Simulation summary

- HfMoCN [P3m1], (11-20) surface, 5.9 Å film: DFT-LDA mean density of states in a window of roughly ±0.2 eV centred on E_F 0.581 states/eV per atom
- Na₂TaNbO₆ [C2, #5]: GGA-PBEsol formation enthalpy -2.6 eV/atom
- ordered Mg₀.₅Zn₀.₅O [Cmmm, #65]: GGA-PBE ω_max(Γ) of the simulation cell 571.6 cm-1, enthalpy of mixing ΔH_mix from the P42/mnm end members ZnO and MgO -5.035 meV/atom
- thortveitite-type cadmium pyrovanadate: GGA-PBE formation enthalpy -1.9 eV/atom
- TaMo₃N₄, (10-10) thin film, around 7 angstroms thick, outermost nitrogen swapped out for phosphorus: GGA-PBEsol ⟨d_NN⟩ 2.169 Å, height difference Δz between the highest and lowest atoms 7.925 Å, nearest-neighbour separation between a substitutional atom and the host film 2.463 Å
- ordered MoSe₀.₅Te₁.₅ [P3m1, #156], neutral V_{Te} center (site 2 of 3), 24-atom supercell, elemental reference states: rVV10 energy of formation 2.6 eV
- ordered InSe₀.₅S₀.₅ [R3m, #160]: MACE-MPA-0+D3(BJ) (machine-learned potential) mean atomic volume 29 Å³ per atom
- PdNi₃Si₄(010) slab [P2₁/m, #11], film thickness 8.5 Å: GGA-PBE electron work function 4.7 eV
- InAl₂As₃ [P3m1, #156], neutral Inᵢ center, 54-atom supercell, elemental reference states: GGA-PBEsol (remark: doubtful) energy of formation 3.2 eV
- Fe₃Co₂(0001) slab [R-3m, #166], film thickness 12.3 Å: SevenNet-0 (machine-learned potential) surface energy σ 2.3 J/m²
- Au₆Cu(11-20) slab [R-3m, #166], film thickness 7.3 Å: GGA-PBEsol (remark: doubtful: it includes the strain energy of another functional's geometry) surface energy σ 1.6 J/m²
- cotunnite-type barium dichloride(001) slab, film thickness 4.7 Å: PBE0@PBE calculated band gap 7.8 eV
- HfTh₃Pd₁₂ [P-3m1, #164]: MACE-MPA-0 (machine-learned potential) formation enthalpy -0.9 eV/atom
- SnPt₂Se₆ [C2/m, #12], nanosheet, 2-layer slab: GGA-PBE electron affinity 4.6 eV
- CsAlBr4 [Pnma], neutral Br vacancy (site 2 of 3), 24-atom cell: GGA-PBE total spin magnetic moment of the cell 1 Bohr magnetons, maximum local spin moment 0.219 Bohr magnetons
- Nb2Mo3 [C2/m], (100) surface, 6.5 Å film: r²SCAN+SOC mean density of states in a window of roughly ±0.2 eV centred on E_F 1.121 states/eV per atom
- GeSb₂Se₂Te₂ [R3m, #160], nanosheet, 2-layer slab: rSCAN (remark: doubtful) electron affinity 5.7 eV
- ordered Sc₀.₅Al₀.₅N(10-10) slab [R-3m, #166], film thickness 3.5 Å: PET-OMat-S (machine-learned potential) surface energy σ 2.0 J/m²
- TiSnS4 [Imma], (110) surface, 7.5 Å film: HSE ionization energy 6.6 eV
- TiNbSi₄ [Amm2, #38]: AM05 mean density of states in a window of roughly ±0.4 eV centred on E_F 0.396 states/eV per atom
- SrAl₂Si₂(11-20) slab [P-3m1, #164], film thickness 6.3 Å: GGA-PBE mean density of states in a window of roughly ±0.2 eV centred on E_F 0.256 states/eV per atom
- InGa₂PSb₂ [P3m1, #156], Sn_{Sb} center (next to 3 Ga and 1 In), substitution level 1/8: GGA-PBE lattice constant a 4.299 Å, c 10.80 Å, mean dopant–neighbour distance over the 4 closest atoms 2.666 Å, atomic volume change ΔΩ/Ω_0 -0.481 %
- TiVC₂(110) slab [P4/mmm, #123], film thickness 10.5 Å: DFT-LDA electron work function 4.2 eV
- L12 Fe₃Ga(111) slab, film thickness 8.4 Å: GGA-PBE mean density of states in a window of roughly ±0.2 eV centred on E_F 0.886 states/eV per atom, maximum local spin moment 2.587 Bohr magnetons
- ordered Sn₀.₅Si₀.₅O₂(100) slab [P2₁, #4], film thickness 9.3 Å: GGA-PBEsol (remark: doubtful: it includes the strain energy of another functional's geometry) surface energy σ 0.3 J/m²
- ScInAl₂N₄(11-20) slab [P3m1, #156], film thickness 8.3 Å: GGA-PBE (remark: doubtful: it includes the strain energy of another functional's geometry) surface energy σ 1.4 J/m²
- rock-salt indium mononitride(001) slab, film thickness 14.0 Å: GGA-PBEsol surface energy σ 0.9 J/m²
- GaAl₂PAs₂(010) slab [Imm2, #44], film thickness 6.0 Å: LAK (remark: doubtful: it includes the strain energy of another functional's geometry) surface energy σ 1.0 J/m²
- In3GaSe4 [P21/m], sheet, 2 layers: PBEsol+D3 ionization energy 5.6 eV
- InAl₂P₂As(11-20) slab [P3m1, #156], film thickness 8.0 Å: r²SCAN (remark: doubtful: it includes the strain energy of another functional's geometry) surface energy σ 0.8 J/m²
- C15 NbCr₂ [Fd-3m, #227], Mo_{Cr} center, substitution level 1/16: DFT-LDA (remark: doubtful: it includes the strain energy of another functional's geometry) substitution energy E_sub 0.4 eV
- A15 Mo₃Ir, Ni_{Ir} center, substitution level 1/8: GGA-PBEsol mean density of states in a window of roughly ±0.4 eV centred on E_F 1.065 states/eV per atom